With PBEsol, we obtain for ordered CdIn₀.₅Ga₁.₅O₄ (R3̄m, No. 166) a shear modulus (Hill average) of 53.99 GPa, a Young's modulus (Hill average) of 145.6 GPa, an elastic constant C11 of 235.8 GPa, an elastic constant C12 of 114.0 GPa, an elastic constant C13 of 113.0 GPa and an elastic constant C33 of 301.8 GPa.
With LDA, we obtain for CaMgS₂ (101̄0) (R3̄m, No. 166) (4.5 Å slab) a surface energy of 1.01 J/m².
Calculations on P substituting for S in a sheet of TiSSe (1 in 12) with PBEsol (remark: doubtful) yield a substitution energy of 1.96 eV.
Calculations on MoSi2-type Ti2Zn (I4/mmm) with r2SCAN yield a density of states within about 0.2 eV of the Fermi level of 0.871 states/eV per atom and a mean Fermi velocity of 3.045 10⁵ m/s.
Calculations on the (001) surface of W3Ge2Si4 (C2/m) (4.5 Å film) with PBE (remark: doubtful: it includes the strain energy of another functional's geometry) yield a surface energy of 1.92 J/m².
Calculations on a two-dimensional crystal of PdTa₂S₄Se₂ (Cm, No. 8) (2L) with PBE+D3(BJ) yield a density of states within about 0.2 eV of the Fermi level of 0.150 states/eV per atom.
With PBEsol, we obtain for ordered LiGaSe₀.₅S₁.₅ (Cm, No. 8) a formation energy of -0.85 eV per atom.
With PW91, we obtain for a neutral Li interstitial in HfZr2TiO8 (Pm) (24-atom cell) a net spin moment of the cell of 1 μB and a largest spin moment on one atom of 0.713 μB.
Calculations on a neutral I monovacancy (V_{I}) in a sheet of PbFI (biaxial strain ε_∥ = +1.5%, cell size 24 atoms) with PBE yield a theoretical widest gap near the Fermi level of 2.322 eV and a theoretical gap between filled and empty levels of 0.000 eV.
Calculations on a two-dimensional crystal of As₂Se₃ with PBEsol yield a hole mass (harmonic mean over directions) of 0.371 m_e.
With PBEsol, we obtain for FeCoNi (112̄0) (P3m1, No. 156) (6.1 Å slab) a work function of 4.43 eV.
With PBE, we obtain for GaAl4P5 (R3m) a mean electron effective mass of 0.35 electron masses.
Calculations on a neutral W vacancy in TiWSi4 (F222) (36-atom cell) with PBEsol yield a mean outward shift of the defect site's first shell of neighbours of -0.068 Å and a largest shift of a host atom of 0.190 Å.
With PBEsol, we obtain for a neutral Sn monovacancy (V_{Sn}) in GeSiCSn (P3m1, No. 156) (36 atoms per supercell) a density of states within about 0.4 eV of the Fermi level of 0.203 states/eV per atom.
Calculations on a thin film exposing the (001) face of CaCl₂ (around 10 Å in thickness) with HSE06@PBE yield a theoretical band gap of 6.38 eV.
With PBE, we obtain for W₅Re₂ (C2/m, No. 12) (remark: doubtful: it includes the strain energy of another functional's geometry) a formation energy of 0.09 eV per atom.
Calculations on SiGe2N4 (I-42d) with PET-OMAD-S+D3(BJ) (machine-learned potential) yield a formation energy of -0.59 eV per atom.
Calculations on ordered CdSe₀.₅Te₀.₅ (112̄0) (P3m1, No. 156) (9.1 Å slab) with PBE0@PBE yield an ionization potential of 6.45 eV.
Calculations on zinc-blende BeS with LAK yield a volume of 14.6 Å³ per atom.
Calculations on a neutral N monovacancy (V_{N}) in AlN (in the aluminum-rich limit, using a cell of 48 atoms) with PET-OMat-S (machine-learned potential) yield a formation energy of 1.53 eV.
With PBEsol, we obtain for a neutral Al monovacancy (V_{Al}) (site 3 of 3) in ScAl₃O₆ (R3, No. 146) (40-atom host supercell, chemical potentials taken from the elemental phases) a formation energy of 11.94 eV.
Calculations on the (100) surface of GeSiO4 (Cmmm) (15.3 Å film) with HSE06@PBE yield a theoretical smallest direct gap of 4.396 eV.
Calculations on SnSiGe2 (P-4m2) with r2SCAN (remark: doubtful: it includes the strain energy of another functional's geometry) yield an energy of mixing from SiGe and SnGe in the F-43m structure of 47.06 meV/atom.
With PBE, we obtain for ordered W₀.₅Mo₀.₅Te₂ (C2/m, No. 12) (remark: doubtful) a mean electron effective mass of 0.42 electron masses.